C1 Si1 [P63mc], one Bi atom replacing one Si atom at the (3,1)-type single Shockley SF on (0001), polytype 4H, Zhdanov indices listed towards the silicon face, defect charge +1, with respect to its bulk h site on whichever side of the polar fault is lower in energy
functional: r²SCAN (VASP)
remark: not checked against measurements; uncertain by about 0.005 eV from the potential step across the fault
site energy (0.9 Å from the fault's middle towards the anion face, in cubic stacking): 0.082 eV
site energy (1.6 Å from the fault's middle towards the cation face, in hexagonal stacking): 0.078 eV
site energy (3.5 Å from the fault's middle towards the anion face, in cubic stacking): 0.078 eV
site energy (4.1 Å from the fault's middle towards the cation face, in hexagonal stacking): 0.072 eV
site energy (13.5 Å from the fault's middle towards the anion face, in cubic stacking): 0.087 eV

hydrogenated amorphous silicon, with 10% H (modelled as H12Si108), one CH4 molecule, at one cell's bottleneck, centred 1 Å from the nearest atom of the undisturbed glass, closest contact H to Si 2.10 Å
functional: transition-state theory on r²SCAN+rVV10
remark: not checked against measurements; a learned potential made the glass; bonds of the glass change; what the saddle joins is unconfirmed; the barrier is only a lower bound for its path; one of the path's saddles is unconfirmed, so the barrier may be too low; a lower path may be missing; uncertain by an order of magnitude or more; a real film may be far more permeable
log10 of the permeability in mol/(m s Pa) (that cell's, dilute gas, 25 °C): -96.4
log10 of the permeability in mol/(m s Pa) (that cell's, dilute gas, 200 °C): -66.5
log10 of the permeability in mol/(m s Pa) (that cell's, dilute gas, 400 °C): -51.2